DFT results

* ZrO₂/largely disordered La₃Cu interface, with 2 O/nm² at the interface: DFT (r2SCAN) (remark: a learned potential made the glass; this method failed its lab check) effective work function 3.477 eV
* ZrO₂/CrTl interface: DFT (r2SCAN) (remark: a learned potential made the glass; this method failed a lab check: effective work function on HfO₂) effective work function 3.934 eV
* largely disordered Pb on amorphous ZrO2 with 4.5 O/nm² between them: DFT (r2SCAN) (remark: a learned potential made the glass; this method failed its lab check) effective work function 4.474 eV
* HfO₂/Mn₃Hf interface: DFT (r2SCAN) (remark: a learned potential made the glass; this method failed a lab check: effective work function on HfO₂) effective work function 3.634 eV